Simulation summary

Crystal; Space group; System; Functional; DOS within ~0.4 eV of EF [states/eV per atom]
Zr12In3Ga; P4/mmm; neutral Zr vacancy (site 2 of 5), 32-atom cell; r2SCAN+SOC; 0.895